Computed values

We ran r2SCAN+rVV10 on orthorhombic ScInTe3 [Cmc2_1] and found that its ΔE_hull is 18 meV atom⁻¹, its cohesive energy (E_coh) is 3.79 eV atom⁻¹, its crystallographic density Dx is 5.46 g/cm³ and its ΔEf with SOC is -0.906 eV atom⁻¹.